formula, space group, system, theory, remark, E_form [eV]
Ca2Mg3Au2Ga, Cm, "neutral missing magnesium atom (next to 3 Au, 5 Ca and 4 Mg), relative to the pure elements, supercell of 48 atoms", PET-OMAD-S (machine-learned potential), -, 1.3
Ac2NOCl, P3m1, "neutral missing nitrogen atom, relative to the pure elements, supercell of 30 atoms", DFT-r2SCAN, -, 3.7
Ru5CoAl6, P4/mmm, "neutral missing aluminum atom (14-fold site), relative to the pure elements, supercell of 24 atoms", DFT-PBEsol, -, 4.6
Sc6Sn2N, Fm-3m, "neutral tin interstitial, relative to the pure elements, supercell of 36 atoms", DFT-HSE06, doubtful: it includes the strain energy of another functional's geometry, 2.3
RuPt4NiGe4, Amm2, "neutral missing germanium atom (next to 6 Pt and 1 Ru), relative to the pure elements, supercell of 30 atoms", DFT-HSE06, doubtful: it includes the strain energy of another functional's geometry, 2.9
K2NaLiTe2, P-4m2, "neutral sodium on the lithium site, relative to the pure elements, supercell of 48 atoms", DFT-PBEsol, -, 0.2
Mg3Hf3Zr, P63/m, "neutral missing hafnium atom, relative to the pure elements, supercell of 28 atoms", DFT-HSE06, doubtful: it includes the strain energy of another functional's geometry, 2.0
Ba4PtO6, R-3c, "neutral O vacancy, 44-atom cell, from the pure elements", DFT-r2SCAN, -, 3.0
RhPdZnGa, P4mm, "neutral palladium on the zinc site, relative to the pure elements, supercell of 32 atoms", r2SCAN+D3(BJ)-ATM, -, 0.7
Mo4SSe3Te4, P1, "neutral missing molybdenum atom (next to 2 S, 2 Se and 2 Te), relative to the pure elements, supercell of 24 atoms", rev-vdW-DF2, doubtful: it includes the strain energy of another functional's geometry, 4.0
CrPd14Te, P4/mmm, "neutral missing palladium atom (site 5 of 5), relative to the pure elements, supercell of 32 atoms", DFT-HSE06, doubtful: it includes the strain energy of another functional's geometry, 0.9
Ta3Nb2Au, P4/mmm, "neutral missing tantalum atom (next to 4 Au, 4 Nb and 6 Ta), relative to the pure elements, supercell of 24 atoms", mBEEF, doubtful: it includes the strain energy of another functional's geometry, 2.2
MoPt3, P4/mmm, "neutral missing platinum atom (next to 12 Pt), 36-atom cell, Mo-rich growth conditions", r2SCAN+SOC, doubtful: it includes the strain energy of another functional's geometry, 1.0
Rb3PtO4, I4/mmm, "neutral missing oxygen atom, relative to the pure elements, supercell of 32 atoms", r2SCAN+rVV10, -, 0.7
Sn6Ge7Si3, Pm, "neutral silicon interstitial, relative to the pure elements, supercell of 32 atoms", MS1, doubtful: it includes the strain energy of another functional's geometry, 2.1
Zn4Al3, P63/m, "neutral aluminum on the zinc site (next to 3 Al and 9 Zn), 28-atom cell, Al-rich growth conditions", optB86b-vdW, doubtful: it includes the strain energy of another functional's geometry, 0.2
Cu5AlP, P4/mmm, "neutral hydrogen interstitial, relative to the pure elements, supercell of 28 atoms", SevenNet-0 (machine-learned potential), doubtful: it relaxed to a cell whose proportions differ from the given one's by over 8%, 0.5
YFeGe2, R-3m, "neutral missing yttrium atom, relative to the pure elements, supercell of 32 atoms", DFT-r2SCAN, not the ground state, 3.3
Rb2CaMgBi2, P-4m2, "neutral Ca-on-Mg antisite, 24-atom cell, from the pure elements", r2SCAN+D3(BJ), -, -0.7
Ba3SnO, Imma, "neutral missing barium atom (12-fold site), relative to the pure elements, supercell of 30 atoms", SevenNet-0 (machine-learned potential), -, 1.1
Cs4SrSn3Se9, R3, "neutral missing cesium atom (8-fold site), relative to the pure elements, supercell of 34 atoms", SevenNet-l3i5+D3(BJ) (machine-learned potential), -, 3.0
Ta2MoZn, P4/mmm, "neutral missing zinc atom, relative to the pure elements, supercell of 32 atoms", DFT-PBEsol, -, 2.3
TiHf2NbC4, P2/m, "neutral missing niobium atom, relative to the pure elements, supercell of 32 atoms", DFT-PBEsol, -, 8.2
SrScCuTe3, P21/m, "neutral tellurium on the copper site, relative to the pure elements, supercell of 24 atoms", DFT-PBEsol, -, 1.1